Relaxed structures from a DFT study of Ti on In's site at the In core of the 90° Shockley partial in InP (F-43m)

They can include metastable forms and reference structures, such as a clean host or a free molecule. Learned potentials proposed many of the starting structures, and made any amorphous part.

The defect in the dipole's cell (In287P288Ti, net moment 1 μB), relaxed in r2SCAN:
576
Lattice="20.4103 -20.5032 0.021 22.9027 20.5032 -0.0398 0 0 16.707" pbc="T T T"
P 11.419 -10.665 0.021
P 21.135 -7.259 0.002
P 28.302 -7.267 0.003
In 8.953 -6.365 0.013
In 23.545 -6.398 0.001
In 30.701 -6.436 0.025
P 30.78 -3.868 0.011
P 37.691 -3.93 0
P 8.853 -3.81 0.012
P 23.692 -3.836 -0.003
In 3.965 -2.976 0.005
In 8.211 0.407 0.022
P 36.878 2.937 -0.007
P 22.071 2.992 -0.01
P 15.008 3.107 -0.011
In 17.381 3.903 -0.003
In 24.488 3.866 -0.012
P 17.445 6.447 0.008
P 24.601 6.421 -0.005
P 31.885 6.361 0.039
In 19.835 7.284 -0.002
In 27.02 7.267 0.001
In 34.308 7.255 -0.007
P 12.65 9.784 -0.013
P 19.843 9.835 0.005
P 27.054 9.828 -0.005
In 15.042 10.624 0.034
In 22.238 10.696 -0.008
In 29.473 10.687 0.007
P 29.441 13.249 -0.016
P 22.184 13.254 -0.015
In 17.391 14.025 -0.003
In 24.589 14.107 -0.021
In 19.637 17.494 -0.032
P 3.547 -0.437 0.054
In 31.867 3.782 0.114
P 15.005 13.174 0.09
In 14.563 0.591 0.2
In 33.182 -3.09 0.289
P 33.93 -0.617 0.902
In 12.072 0.594 1.459
P 36.003 -0.629 1.743
P 12.753 -3.716 1.925
In 12.673 -6.294 2.028
P 30.047 -0.499 2.009
In 25.382 0.446 1.991
In 40.851 0.45 2.036
P 11.427 3.034 2.012
In 6.76 3.894 2.03
In 9.069 7.275 2.028
In 23.225 17.513 2.048
P 22.846 20.06 2.04
P 17.626 -17.505 2.088
In 20.038 -16.645 2.092
P 19.913 -14.091 2.092
P 27.085 -14.062 2.065
In 15.032 -13.262 2.097
In 22.321 -13.239 2.09
P 15.037 -10.683 2.091
P 22.285 -10.681 2.088
P 29.45 -10.685 2.077
In 31.86 -9.906 2.089
In 10.216 -9.76 2.114
In 17.462 -9.811 2.09
In 24.685 -9.822 2.089
P 31.844 -7.366 2.094
P 24.719 -7.266 2.088
P 10.232 -7.175 2.1
P 17.51 -7.241 2.089
In 19.94 -6.396 2.09
In 27.119 -6.424 2.087
P 27.224 -3.864 2.078
P 5.223 -3.814 2.104
P 20.089 -3.835 2.09
In 36.512 -3.142 2.103
In 22.516 -2.965 2.079
In 29.62 -3.042 2.096
In 7.648 -2.913 2.137
In 15.278 -2.921 2.053
P 15.914 -0.438 2.127
P 22.94 -0.424 2.055
In 4.794 0.431 2.124
In 18.284 0.43 2.11
P 4.395 2.977 2.068
P 18.51 2.986 2.087
P 25.709 2.993 2.064
In 35.545 3.723 2.08
In 28.163 3.825 2.074
In 13.787 3.939 2.05
In 20.902 3.856 2.085
P 35.509 6.32 2.068
P 21.008 6.413 2.088
P 28.244 6.393 2.083
P 13.843 6.473 2.085
In 30.677 7.241 2.132
In 16.246 7.263 2.096
In 23.407 7.282 2.086
P 16.246 9.809 2.118
P 23.438 9.842 2.083
P 30.707 9.823 2.095
In 18.636 10.662 2.095
In 25.848 10.7 2.082
P 18.585 13.215 2.095
P 25.813 13.262 2.071
In 20.971 14.087 2.076
In 28.229 14.13 2.076
P 20.837 16.643 2.057
In 34.224 -6.543 2.224
P 7.25 -0.374 2.239
P 33.034 2.884 2.251
P 34.164 -4.003 2.41
In 32.35 0.415 2.652
P 12.322 -0.419 3.853
In 28.824 0.427 4.042
In 37.086 0.428 3.992
P 13.86 -7.181 4.149
In 11.645 -2.883 4.085
P 26.437 -0.438 4.134
P 39.566 -0.436 4.054
In 1.137 0.435 4.147
P 14.925 2.975 4.125
P 36.851 2.972 4.149
P 7.878 3.103 4.141
In 39.291 3.842 4.129
In 10.269 3.936 4.111
P 10.258 6.478 4.121
P 24.436 16.65 4.14
In 19.637 17.527 4.133
P 21.23 -17.517 4.179
In 23.632 -16.66 4.181
P 16.278 -14.102 4.179
P 23.508 -14.105 4.178
In 25.904 -13.253 4.172
In 18.698 -13.239 4.177
P 11.421 -10.679 4.193
P 18.673 -10.677 4.175
P 25.855 -10.7 4.175
In 28.252 -9.877 4.17
In 13.834 -9.764 4.171
In 21.089 -9.825 4.176
P 21.134 -7.266 4.174
P 28.248 -7.334 4.176
In 30.66 -6.599 4.19
In 16.31 -6.36 4.181
In 23.541 -6.4 4.173
In 9.031 -6.235 4.191
P 30.64 -4.074 4.168
P 37.702 -3.903 4.205
P 16.428 -3.797 4.186
P 23.679 -3.843 4.168
P 9.066 -3.63 4.195
In 3.938 -2.988 4.181
In 18.896 -2.962 4.178
In 26.085 -2.985 4.163
P 3.542 -0.445 4.166
P 19.366 -0.432 4.238
In 14.715 0.404 4.198
In 21.793 0.439 4.18
P 29.356 2.946 4.185
P 22.089 2.99 4.168
In 17.313 3.832 4.165
In 24.505 3.858 4.157
P 17.41 6.391 4.183
P 24.618 6.421 4.166
P 31.88 6.352 4.243
In 34.31 7.238 4.163
In 12.655 7.285 4.172
In 19.804 7.25 4.175
In 27.036 7.282 4.167
P 12.642 9.825 4.177
P 19.828 9.807 4.179
P 27.081 9.851 4.165
In 15.05 10.612 4.213
In 22.223 10.678 4.172
In 29.503 10.734 4.175
P 22.174 13.236 4.164
P 29.51 13.315 4.158
In 17.393 14.043 4.189
In 24.576 14.095 4.157
In 31.849 3.773 4.333
P 15.026 13.153 4.266
In 8.364 0.585 4.376
In 32.925 -3.128 4.49
P 32.251 -0.637 5.128
In 10.848 0.584 5.652
P 30.172 -0.634 5.951
P 36.122 -0.502 6.136
In 40.821 0.435 6.146
In 29.581 -3.129 6.24
P 11.434 3.034 6.175
In 13.823 3.854 6.23
In 28.128 3.855 6.247
P 13.837 6.411 6.243
In 9.069 7.271 6.223
P 25.802 13.243 6.243
In 20.971 14.094 6.249
In 28.216 14.105 6.239
P 20.832 16.654 6.225
In 23.221 17.524 6.225
P 22.852 20.075 6.19
P 17.602 -17.516 6.261
In 20.021 -16.658 6.265
P 19.902 -14.1 6.268
P 27.084 -14.068 6.275
In 15.073 -13.22 6.267
In 22.313 -13.249 6.267
P 15.053 -10.654 6.255
P 22.276 -10.69 6.266
P 29.45 -10.685 6.263
In 31.855 -9.885 6.293
In 10.218 -9.766 6.28
In 17.478 -9.805 6.264
In 24.676 -9.831 6.26
P 24.704 -7.276 6.263
P 31.844 -7.344 6.302
P 10.231 -7.18 6.276
P 17.525 -7.245 6.26
In 27.107 -6.453 6.266
In 19.95 -6.397 6.264
In 12.671 -6.299 6.262
P 27.187 -3.898 6.262
P 5.199 -3.845 6.26
P 20.097 -3.841 6.261
P 12.74 -3.716 6.265
In 22.521 -2.973 6.261
In 36.505 -3.05 6.277
In 7.611 -2.923 6.258
In 15.246 -2.911 6.299
P 6.991 -0.435 6.306
P 22.939 -0.434 6.275
In 4.624 0.425 6.292
In 18.122 0.435 6.309
In 25.348 0.46 6.253
P 4.383 2.982 6.256
P 18.485 2.98 6.258
P 25.688 3.004 6.257
In 20.89 3.841 6.252
In 35.638 3.845 6.279
In 6.759 3.885 6.257
P 21.001 6.402 6.261
P 28.233 6.415 6.264
P 35.558 6.405 6.253
In 16.23 7.245 6.273
In 23.404 7.267 6.253
In 30.664 7.267 6.307
P 16.241 9.794 6.299
P 23.434 9.828 6.257
P 30.702 9.84 6.27
In 18.634 10.647 6.267
In 25.845 10.683 6.253
P 18.592 13.2 6.267
In 34.235 -6.533 6.37
P 15.665 -0.376 6.418
P 33.219 2.94 6.432
P 34.189 -3.988 6.486
In 33.842 0.463 6.822
P 10.574 -0.44 8.027
In 29.125 0.434 8.193
In 37.36 0.404 8.17
In 25.897 -13.206 8.349
In 28.277 -9.824 8.348
P 13.893 -7.229 8.326
In 26.098 -2.962 8.345
In 11.267 -2.908 8.255
P 39.746 -0.453 8.279
P 26.639 -0.433 8.263
In 21.742 0.442 8.344
P 36.878 2.937 8.346
P 7.937 2.977 8.321
P 22.068 2.989 8.347
P 29.391 2.976 8.313
P 15.006 3.106 8.343
In 10.299 3.886 8.278
In 24.485 3.864 8.343
In 39.293 3.855 8.323
P 10.257 6.434 8.304
P 24.599 6.419 8.349
In 12.66 7.236 8.334
In 34.308 7.253 8.346
P 12.65 9.78 8.345
P 27.053 9.826 8.348
In 22.237 10.694 8.345
P 29.439 13.246 8.337
P 22.182 13.252 8.339
In 24.587 14.106 8.331
P 24.453 16.662 8.313
In 19.637 17.494 8.322
P 21.22 -17.519 8.356
In 23.619 -16.658 8.361
P 16.281 -14.09 8.36
P 23.511 -14.098 8.357
In 18.701 -13.234 8.359
P 11.418 -10.668 8.374
P 18.674 -10.673 8.357
P 25.873 -10.656 8.351
In 13.844 -9.798 8.351
In 21.09 -9.821 8.355
P 21.135 -7.26 8.356
P 28.301 -7.268 8.356
In 8.95 -6.369 8.366
In 16.329 -6.382 8.355
In 23.545 -6.399 8.354
In 30.701 -6.436 8.378
P 30.78 -3.869 8.364
P 37.691 -3.931 8.353
P 8.848 -3.815 8.361
P 16.469 -3.825 8.359
P 23.691 -3.837 8.351
In 3.962 -2.977 8.356
In 18.916 -2.979 8.358
P 3.535 -0.439 8.417
P 19.328 -0.442 8.371
In 1.11 0.429 8.354
In 8.186 0.402 8.378
In 17.379 3.903 8.353
P 17.443 6.446 8.36
P 31.884 6.36 8.393
In 19.834 7.283 8.351
In 27.019 7.265 8.354
P 19.842 9.834 8.359
In 15.041 10.623 8.387
In 29.472 10.684 8.36
P 15.005 13.172 8.443
In 17.39 14.024 8.351
In 31.867 3.781 8.467
In 33.182 -3.09 8.642
In 14.559 0.591 8.551
P 33.93 -0.618 9.255
In 12.07 0.588 9.809
P 36.004 -0.629 10.096
P 12.741 -3.727 10.277
In 25.382 0.445 10.346
P 17.625 -17.505 10.442
In 20.037 -16.645 10.447
P 19.913 -14.091 10.445
P 27.086 -14.068 10.422
In 22.32 -13.24 10.444
P 15.036 -10.685 10.446
P 22.285 -10.682 10.441
P 29.448 -10.684 10.432
In 31.859 -9.906 10.444
In 17.463 -9.819 10.447
In 24.685 -9.822 10.442
P 31.844 -7.366 10.448
P 24.719 -7.267 10.44
In 19.942 -6.401 10.446
In 27.119 -6.424 10.44
In 12.671 -6.301 10.382
P 27.225 -3.865 10.431
In 22.519 -2.968 10.435
In 29.621 -3.042 10.449
In 15.257 -2.904 10.428
P 30.049 -0.5 10.361
P 22.941 -0.427 10.415
In 40.848 0.45 10.392
P 4.397 2.977 10.424
P 11.429 3.028 10.37
P 18.501 2.985 10.442
P 25.708 2.992 10.418
In 35.545 3.722 10.433
In 28.162 3.824 10.427
In 6.766 3.887 10.388
In 13.795 3.921 10.42
In 20.895 3.852 10.441
P 35.508 6.319 10.422
P 21.005 6.41 10.442
P 28.243 6.391 10.436
P 13.846 6.458 10.444
In 9.067 7.276 10.384
In 16.247 7.26 10.45
In 23.404 7.28 10.44
P 23.436 9.839 10.437
P 30.705 9.82 10.449
In 18.635 10.661 10.449
In 25.846 10.698 10.435
P 18.584 13.214 10.449
P 25.81 13.259 10.424
In 20.97 14.086 10.43
In 28.226 14.126 10.428
P 20.836 16.643 10.411
In 23.224 17.512 10.401
P 22.842 20.059 10.399
In 15.031 -13.264 10.45
In 10.215 -9.765 10.468
P 17.515 -7.252 10.453
P 10.23 -7.18 10.453
P 5.218 -3.817 10.456
P 20.094 -3.841 10.452
In 36.513 -3.143 10.456
In 7.64 -2.918 10.483
In 4.788 0.431 10.483
In 18.223 0.432 10.487
In 30.676 7.239 10.485
P 16.244 9.806 10.471
In 34.224 -6.543 10.578
P 7.244 -0.379 10.599
P 15.822 -0.4 10.58
P 33.034 2.884 10.605
P 34.164 -4.004 10.764
In 32.351 0.415 11.005
P 12.427 -0.478 12.181
In 37.085 0.428 12.346
In 11.61 -2.905 12.431
P 39.564 -0.437 12.409
In 28.828 0.427 12.393
P 21.23 -17.517 12.533
In 23.632 -16.66 12.535
P 16.277 -14.103 12.533
P 23.507 -14.106 12.532
In 25.904 -13.253 12.526
In 18.698 -13.243 12.532
P 11.421 -10.679 12.547
P 18.675 -10.682 12.531
P 25.854 -10.701 12.528
In 28.251 -9.876 12.524
In 13.835 -9.766 12.524
In 21.09 -9.829 12.53
P 21.138 -7.27 12.529
P 28.247 -7.333 12.529
P 13.861 -7.183 12.503
In 30.66 -6.598 12.543
In 16.31 -6.357 12.537
In 23.543 -6.403 12.526
In 9.026 -6.247 12.544
P 30.64 -4.073 12.521
P 16.425 -3.796 12.543
P 23.684 -3.846 12.521
P 9.047 -3.642 12.545
In 3.938 -2.989 12.536
In 18.892 -2.959 12.532
In 26.089 -2.987 12.517
P 3.543 -0.446 12.527
P 26.443 -0.439 12.485
In 1.138 0.435 12.503
In 21.781 0.436 12.531
P 14.94 2.897 12.481
P 29.357 2.946 12.538
P 22.086 2.987 12.521
P 36.85 2.971 12.503
P 7.892 3.094 12.498
In 17.305 3.836 12.522
In 39.29 3.841 12.483
In 10.279 3.939 12.466
In 24.503 3.856 12.51
P 17.409 6.393 12.538
P 24.616 6.419 12.52
P 10.261 6.48 12.475
In 19.805 7.25 12.529
In 34.31 7.238 12.517
In 12.659 7.282 12.528
In 27.034 7.28 12.521
P 12.643 9.822 12.531
P 19.828 9.806 12.532
P 27.079 9.849 12.518
In 22.223 10.678 12.525
In 29.5 10.731 12.528
P 22.174 13.236 12.517
P 29.505 13.311 12.511
In 17.393 14.043 12.543
In 24.576 14.095 12.51
P 24.437 16.65 12.494
In 19.637 17.527 12.487
P 37.702 -3.904 12.558
P 19.352 -0.429 12.591
Ti 14.653 0.43 12.563
P 31.88 6.352 12.597
In 15.05 10.612 12.567
P 15.026 13.152 12.62
In 8.403 0.578 12.712
In 31.85 3.773 12.687
In 32.926 -3.128 12.843
P 32.252 -0.637 13.482
In 10.918 0.571 13.973
P 30.173 -0.633 14.304
P 36.121 -0.502 14.491
In 40.82 0.435 14.5
P 11.449 3.03 14.523
P 22.851 20.075 14.545
P 17.602 -17.516 14.614
In 20.021 -16.659 14.619
P 19.902 -14.101 14.623
P 27.085 -14.07 14.627
In 15.073 -13.22 14.621
In 22.312 -13.25 14.621
P 15.053 -10.653 14.609
P 22.277 -10.691 14.621
P 29.45 -10.683 14.616
In 31.855 -9.883 14.644
In 10.218 -9.766 14.634
In 17.479 -9.808 14.618
In 24.676 -9.831 14.614
P 24.705 -7.276 14.618
P 10.231 -7.18 14.63
P 17.528 -7.248 14.61
In 27.108 -6.452 14.62
In 19.952 -6.399 14.615
In 12.671 -6.298 14.614
P 27.189 -3.897 14.617
P 5.202 -3.843 14.615
P 20.101 -3.844 14.608
P 12.729 -3.717 14.612
In 29.582 -3.128 14.594
In 22.524 -2.975 14.612
In 36.504 -3.05 14.63
In 7.613 -2.922 14.617
In 15.219 -2.865 14.623
P 7.025 -0.426 14.649
P 22.949 -0.436 14.616
In 4.648 0.427 14.64
In 25.355 0.46 14.601
P 4.388 2.983 14.608
P 18.485 2.982 14.61
P 25.69 3.004 14.609
In 13.842 3.845 14.57
In 20.888 3.842 14.603
In 35.638 3.845 14.633
In 6.764 3.883 14.609
In 28.129 3.855 14.6
P 13.844 6.405 14.594
P 21.002 6.403 14.614
P 28.234 6.415 14.617
P 35.558 6.405 14.608
In 16.234 7.247 14.628
In 9.069 7.273 14.576
In 23.404 7.269 14.607
P 23.435 9.829 14.61
P 30.702 9.84 14.624
In 18.635 10.648 14.621
In 25.846 10.684 14.606
P 18.593 13.2 14.621
P 25.803 13.244 14.597
In 20.972 14.095 14.602
In 28.218 14.107 14.594
P 20.833 16.655 14.579
In 23.222 17.525 14.58
P 31.844 -7.341 14.655
In 34.235 -6.532 14.723
P 15.593 -0.304 14.701
In 18.084 0.439 14.65
In 30.664 7.267 14.661
P 16.242 9.796 14.653
P 34.189 -3.988 14.84
P 33.219 2.94 14.786
In 33.842 0.464 15.176
P 10.601 -0.433 16.362
In 29.126 0.435 16.547
In 37.359 0.404 16.524
In 11.272 -2.905 16.609
P 39.745 -0.453 16.633
P 26.64 -0.432 16.616
In 10.303 3.885 16.623
P 21.221 -17.519 16.709
In 23.62 -16.658 16.713
P 16.281 -14.089 16.714
P 23.512 -14.098 16.71
In 18.702 -13.234 16.714
In 25.897 -13.204 16.699
P 18.674 -10.672 16.711
P 25.873 -10.654 16.704
In 13.845 -9.795 16.704
In 21.09 -9.82 16.709
In 28.277 -9.823 16.701
P 13.894 -7.225 16.679
In 16.328 -6.369 16.692
P 16.465 -3.808 16.671
In 18.918 -2.972 16.697
In 26.098 -2.961 16.698
P 19.348 -0.439 16.687
In 1.119 0.429 16.703
In 21.755 0.444 16.679
P 7.94 2.98 16.675
P 29.392 2.976 16.666
In 39.293 3.855 16.677
P 10.259 6.434 16.653
In 12.661 7.24 16.68
P 24.455 16.664 16.667
